Simulation summary

Task: estimate the LAK on r2SCAN geometries result for an In atom (with a share of the trapped electrons; neighbours O at 2.17, 2.21, 2.23 and 2.28 Å; nearest metal In at 2.85 Å; 1.71 Å from the defect) at an O vacancy (charge 0; the missing O was bonded to 3 In and 1 Ga; nearest metals In at 1.7 Å, In at 2.3 Å, Ga at 2.5 Å, Ga at 2.8 Å and In at 2.8 Å) in amorphous In-Ga-Zn oxide (In:Ga:Zn = 2:3:1) (remark: such values missed their lab check, which had only other elements; a learned potential made the glass).
Answer: ¹¹⁵In quadrupolar coupling constant C_Q 279 MHz and EFG tensor asymmetry 0.42

Q: What does HISS give for interstitial C next to interstitial H in C [Fd-3m] (net spin 1 μB at charge 0 and 0 μB at charge -1) (remark: such values missed their lab check)?
A: The relaxation energy in charge state 0, from the equilibrium geometry of charge state -1 is 0.06 eV, the mean number of phonons emitted (Huang–Rhys factor) on relaxing in charge state 0 from the charge -1 geometry is 0.68, the effective phonon energy ħΩ in charge state 0, along the 0/-1 configuration coordinate is 95 meV, the relaxation energy in charge state -1, from the equilibrium geometry of charge state 0 is 0.06 eV, the mean number of phonons emitted (Huang–Rhys factor) on relaxing in charge state -1 from the charge 0 geometry is 0.67 and the effective phonon energy ħΩ in charge state -1, along the 0/-1 configuration coordinate is 94 meV.